## tin silicide SnSi<sub>3</sub> [P3m1, No. 156], (11-20) surface plane, d<sub>slab</sub> = 8.0 Å, hydrogen termination
SevenNet-0 (machine-learned potential) results
surface energy referenced to the bulk and molecular H<sub>2</sub>: 0.027 J/m²

## Si-III, (001) surface plane, d<sub>slab</sub> = 13.3 Å, hydrogen termination
DFT-r2SCAN results
surface energy referenced to the bulk and molecular H<sub>2</sub>: 0.033 J/m²

## zincblende SiGe, (110) surface plane, d<sub>slab</sub> = 17.8 Å, hydrogen termination
DFT-PBE results
surface energy referenced to the bulk and molecular H<sub>2</sub>: 0.241 J/m²

## Ge2 Si1 Sn1 [R3m, No. 160], (11-20) surface plane, d<sub>slab</sub> = 4.2 Å, hydrogen termination
DFT-PBE results
surface energy referenced to the bulk and molecular H<sub>2</sub>: 0.253 J/m²

## tin germanide SnGe<sub>3</sub> [P-3m1, No. 164], (10-10) surface plane, d<sub>slab</sub> = 14.4 Å, hydrogen termination
PET-OMat-S (machine-learned potential) results
surface energy referenced to the bulk and molecular H<sub>2</sub>: 0.225 J/m²

## hexagonal-diamond Ge [P6<sub>3</sub>/mmc, No. 194], (0001) surface plane, d<sub>slab</sub> = 16.5 Å, hydrogen termination
DFT-PBEsol results
surface energy referenced to the bulk and molecular H<sub>2</sub>: 0.314 J/m²

## 3C-SiC [F-43m, No. 216], (110) surface plane, d<sub>slab</sub> = 7.7 Å, hydrogen termination
MACE-MPA-0 (machine-learned potential) results
surface energy referenced to the bulk and molecular H<sub>2</sub>: -0.382 J/m²

## zincblende SnGe, (110) surface plane, d<sub>slab</sub> = 10.8 Å, hydrogen termination
DFT-PBE results
surface energy referenced to the bulk and molecular H<sub>2</sub>: 0.322 J/m²

## lonsdaleite (C) [P6<sub>3</sub>/mmc, No. 194], (0001) surface plane, d<sub>slab</sub> = 8.3 Å, hydrogen termination
PET-OMat-S (machine-learned potential) results
surface energy referenced to the bulk and molecular H<sub>2</sub>: -1.127 J/m²

## Ge1 Si1 Sn2 [P3m1, No. 156], (11-20) surface plane, d<sub>slab</sub> = 4.3 Å, hydrogen termination
DFT-PBEsol results
remark: doubtful: it includes the strain energy of another functional's geometry
surface energy referenced to the bulk and molecular H<sub>2</sub>: 0.216 J/m²

## Ge3Si [P3m1], (11-20) surface, 11.9 Å film, hydrogen-capped
DFT-PBE results
remark: doubtful: it includes the strain energy of another functional's geometry
surface energy referenced to the bulk and molecular H<sub>2</sub>: 0.301 J/m²

## Si3GeSn2 [P3m1], (11-20) surface, 4.2 Å film, hydrogen-capped
DFT-PBE results
surface energy referenced to the bulk and molecular H<sub>2</sub>: 0.183 J/m²

## tin germanide SnGe<sub>2</sub> [P3m1, No. 156], (11-20) surface plane, d<sub>slab</sub> = 8.5 Å, hydrogen termination
DFT-r2SCAN results
surface energy referenced to the bulk and molecular H<sub>2</sub>: 0.349 J/m²

## Ge2 Si1 [P3m1, No. 156], (11-20) surface plane, d<sub>slab</sub> = 7.9 Å, hydrogen termination
PET-OMat-S (machine-learned potential) results
surface energy referenced to the bulk and molecular H<sub>2</sub>: 0.183 J/m²

## Ge1 Si2 Sn1 [P3m1, No. 156], (11-20) surface plane, d<sub>slab</sub> = 6.2 Å, hydrogen termination
DFT-PBE results
surface energy referenced to the bulk and molecular H<sub>2</sub>: 0.205 J/m²

## hexagonal diamond Sn [P63/mmc], (0001) surface, 3.8 Å film, hydrogen-capped
rSCAN results
remark: doubtful: it includes the strain energy of another functional's geometry
surface energy referenced to the bulk and molecular H<sub>2</sub>: 0.335 J/m²

## Ge1 Si5 [Imm2, No. 44], (010) surface plane, d<sub>slab</sub> = 11.7 Å, hydrogen termination
DFT (LDA) results
remark: doubtful: it includes the strain energy of another functional's geometry
surface energy referenced to the bulk and molecular H<sub>2</sub>: 0.046 J/m²

## Si1 Sn1 [Cm, No. 8], (010) surface plane, d<sub>slab</sub> = 6.3 Å, hydrogen termination
AM05 results
remark: doubtful: it includes the strain energy of another functional's geometry
surface energy referenced to the bulk and molecular H<sub>2</sub>: 0.160 J/m²

## Ge5Si [Imm2], (010) surface, 18.2 Å film, hydrogen-capped
MACE-MPA-0 (machine-learned potential) results
surface energy referenced to the bulk and molecular H<sub>2</sub>: 0.310 J/m²